First-principles data

Crystal & Space group & System & Method & Result \\
\hline
Cu$_2$Ga$_2$Y(100) & #129 & 4.0 Å thick & PBEsol & calculated bandgap 0.00 eV \\
CuNbRu$_2$Ta$_2$(110) & #99 & 6.4 Å thick & r2SCAN & average distance from each atom to its closest neighbor 2.596 Å; height difference between the highest and lowest nuclei in the film 4.680 Å; smallest interatomic separation 2.519 Å \\